First-principles data

crystal; symmetry; system; method; remark; isotropic part of the fluorine-19 hyperfine coupling [MHz]; ¹⁹F dipolar hyperfine coupling T (A∥ = A_iso + 2T) [MHz]
HfZrO4; Pc; F on O's site next to F on O's site, polar orthorhombic phase, Hf and Zr in alternate (001) planes, charge +1, spin 1/2, on the O site with 1 Hf and 2 Zr at a mean 2.11 Å and the O site with 2 Hf and 1 Zr at a mean 2.11 Å, about C1 symmetry, nucleus: F with 2 Zr at 2.18 to 2.30 Å, 1 Hf at 2.23 Å and 1 O at 2.47 Å, part of the defect, 2.18 Å from the atom with the most spin; PBEsol on HSE06 geometries; "this charge is never the stable one; in a test radical the isotropic part was over 25% off the all-electron value"; -4.28; 9.46